DFT results

With r²SCAN, we obtain for oxygen substituting for nitrogen in Sr₂N₂I [C2/c, no. 15] (1-in-12 replacement) a unit-cell parameter a of 15.82 Å, a lattice constant b of 4.270 Å, a lattice constant c of 6.987 Å, an average distance from the dopant site to its nearest neighbor of 1.481 Å and a change in average atomic volume of -0.299 %.